DFT results

Calculations on PtNiS$_{2}$Br$_{2}$ (space group P$\bar{3}$m1) (temperature: 300) with Boltzmann equation in r²SCAN+rVV10 yield a r2SCAN+vdW average phonon linewidth-to-frequency ratio at room temperature of 0.7 % and a coherence fraction κ$_{C}$/(κ$_{P}$ + κ$_{C}$) at room temperature from r2SCAN BTE calculations of 0.23 %.
With the Boltzmann equation for a metal (on r²SCAN's electron-phonon coupling, with PBEsol's spin-orbit correction), we obtain for AlHf$_{2}$Si$_{2}$ (space group Immm) a conduction-electron mean free path at room temperature calculated with r2SCAN plus any correction for spin-orbit interaction of 7.6 nm, a phonon contribution to the electrical resistivity at room temperature at the r2SCAN level, with any spin-orbit coupling (SOC) correction included of 24.56 uOhm cm, a line resistivity at 8 nm linewidth and 300 K (square cross-section, r2SCAN with any spin-orbit coupling correction) of 34.0 uOhm cm, an electron transport relaxation time τ$_{tr}$ at room temperature (Drude model, r2SCAN, incl. any SOC correction) of 11.3 fs, a resistivity anisotropy ρ$_{max}$/ρ$_{min}$ of 1.83 and an electrical resistivity due to phonon scattering at room temperature along the least resistive direction of 19.38 uOhm cm.
Calculations on In$_{4}$Se$_{3}$ (space group Pmma) with r2SCAN yield a mean atomic volume of 31.8 Å³/atom.
With r2SCAN, we obtain for Nb$_{3}$As$_{2}$Te (space group P$\bar{6}$m2) an E$_{form}$ of -0.59 eV atom⁻¹.
Calculations on Ta$_{6}$O$_{5}$N$_{2}$ (space group I4/mmm) with HSE06 yield a calculated electronic band gap of 0.00 eV.
Measurements on Li2C2 (Immm) find a formation enthalpy of -59.4 kJ/mol (298 K). With r2SCAN, we obtain for LiC (space group Cmcm) an E$_{form}$ of 0.07 eV atom⁻¹.
With r2SCAN, we obtain for Sn$_{3}$LaKSe$_{5}$ (space group R3m) a magnetic moment of 0.00 μB/atom.
With a model fitted to full electron-phonon transport (PBEsol, on bands fitted to HSE06's, with spin-orbit coupling), we obtain for Li2BaSiSe4 (space group I-42m) (carriers: holes) a highest direction-averaged hole power factor (PF), modeled by a fit to full matrix elements of 3.0 μW/(cm K²).
Calculations on HgAsP (space group Pna2$_{1}$) (temperature: 600, bands: hse06, carriers: holes, doping: 19) with r²SCAN's bands fitted to HSE06's (with spin-orbit coupling) yield a SOC-included HSE06 gap of the input bands of 1.24 eV.
With HSE06+D3, we obtain for BiHf$_{4}$N$_{2}$ (space group R$\bar{3}$m) an E$_{form}$ of -1.12 eV atom⁻¹.
Calculations on TlCs$_{2}$P$_{7}$ (space group Cm) with r²SCAN+rVV10 yield a calculated lowest direct bandgap of 2.01 eV.
With r²SCAN+rVV10, we obtain for CdSiO3 (space group P21/c) an elastic shear modulus of 43 GPa and an elastic modulus of 116 GPa.
Calculations on Sc4HO3 (space group Pm-3m) with r2SCAN yield a K$_{0}$ of 163 GPa.
With optB86b-vdW, we obtain for AgTe$_{2}$ (space group P$\bar{3}$m1) a calculated electronic band gap of 0.00 eV.
Calculations on NbAl$_{2}$LiN$_{4}$ (space group P2$_{1}$) with r2SCAN yield a magnetic moment of 0.00 μB/atom.
When GaAs0.5Sb0.5 (alloy, F-43m) is measured, the band gap is 0.81 eV. Calculations on Ga$_{2}$SbAs (space group Pmn2$_{1}$) with HSE06 yield a calculated electronic band gap of 0.55 eV.